Computed values

gas-phase dissociative ionization e⁻ + C3F8 → i-C3F7 + F⁺ + 2 e⁻, parent molecule: octafluoropropane / B2GP-PLYP-D3(BJ)//ωB97X-D3(BJ) (remark: this method's mean absolute error is over its lab check's limit) / minimum energy thermochemically required for the reaction at 0 K: 22.25 eV
dissociative electron attachment to gas-phase InO(OH) producing InO⁻ and OH / B2GP-PLYP-D3(BJ)//ωB97X-D3(BJ) (remark: not checked against measurements) / minimum energy thermochemically required for the reaction at 0 K: 0.69 eV
gas-phase ion-pair formation e⁻ + MoO2Cl(NEtMe) → MoOCl(NEtMe)⁺ + O⁻ + e⁻ / B2GP-PLYP-D3(BJ)//ωB97X-D3(BJ) (remark: not checked against measurements; spin-contaminated) / minimum energy thermochemically required for the reaction at 0 K: 12.88 eV
the gas-phase dissociative ionization e⁻ + MnI → Mn⁺ + I + 2 e⁻ / B2GP-PLYP-D3(BJ)//ωB97X-D3(BJ) (remark: not checked against measurements; includes a large, rough spin-orbit shift) / minimum energy thermochemically required for the reaction at 0 K: 9.55 eV
appearance of I⁺ from gaseous CHClBrI under electron impact (co-products: CHClBr + 2 e⁻) / CCSD(T)//ωB97X-D3(BJ) / minimum energy thermochemically required for the reaction at 0 K: 12.14 eV
the gas-phase dissociative ionization e⁻ + AlCl2(OEt) → AlCl2 + OEt⁺ (rearranged) + 2 e⁻ / r2SCAN-D4//ωB97X-D3(BJ) (remark: not checked against measurements) / minimum energy thermochemically required for the reaction at 0 K: 10.96 eV
the gas-phase ion-pair formation e⁻ + RuMeCl → RuMe⁺ + Cl⁻ + e⁻ / B2GP-PLYP-D3(BJ)//ωB97X-D3(BJ) (remark: not checked against measurements; a ground state's spin is unsure) / minimum energy thermochemically required for the reaction at 0 K: 7.55 eV
gas-phase dissociative ionization e⁻ + SiF(OEt) → Si(OEt) + F⁺ + 2 e⁻ / ωB97M-V//ωB97X-D3(BJ) (remark: not checked against measurements) / minimum energy thermochemically required for the reaction at 0 K: 24.01 eV
gas-phase electron–TiF2 collision process yielding the TiF⁺ fragment ion, a neutral F atom and 2 free electrons / PBE0-D3(BJ)//ωB97X-D3(BJ) (remark: not checked against measurements) / minimum energy thermochemically required for the reaction at 0 K: 13.26 eV
gas-phase dissociative ionization e⁻ + MoEtCl4 → MoCl4⁺ + C2H5 + 2 e⁻ / PBE0-D3(BJ)//ωB97X-D3(BJ) (remark: not checked against measurements) / minimum energy thermochemically required for the reaction at 0 K: 9.71 eV
gas-phase dissociative ionization e⁻ + GaMe2(nPr) → GaMe2 + nPr⁺ (rearranged) + 2 e⁻ / r2SCAN-D4//ωB97X-D3(BJ) (remark: not checked against measurements) / minimum energy thermochemically required for the reaction at 0 K: 10.04 eV
the gas-phase ion-pair formation e⁻ + GaH3(PMe3) → GaH3⁻ + PMe3⁺ + e⁻ / PBE0-D3(BJ)//ωB97X-D3(BJ) (remark: not checked against measurements) / minimum energy thermochemically required for the reaction at 0 K: 8.32 eV
gas-phase ion-pair formation e⁻ + InH(NMe3) → In(NMe3)⁺ + H⁻ + e⁻ / PBE0-D3(BJ)//ωB97X-D3(BJ) (remark: not checked against measurements) / minimum energy thermochemically required for the reaction at 0 K: 6.67 eV
gas-phase dissociative ionization e⁻ + GaCl(NMe2) → Ga(NMe2)⁺ + Cl + 2 e⁻ / r2SCAN-D4//ωB97X-D3(BJ) (remark: not checked against measurements) / minimum energy thermochemically required for the reaction at 0 K: 9.99 eV
gas-phase dissociative electron attachment e⁻ + n-C3F7OCF=CF2 → CF3CFCF2OCFCF2⁻ (rearranged) + F, parent molecule: perfluoro(propyl vinyl ether) / PBE0-D3(BJ)//ωB97X-D3(BJ) (remark: not checked against measurements) / minimum energy thermochemically required for the reaction at 0 K: 1.49 eV
the gas-phase dissociative ionization e⁻ + Zn(OH)(acac) → Zn(acac) + OH⁺ + 2 e⁻, acac: acetylacetonato / r2SCAN-D4//ωB97X-D3(BJ) (remark: not checked against measurements) / minimum energy thermochemically required for the reaction at 0 K: 17.07 eV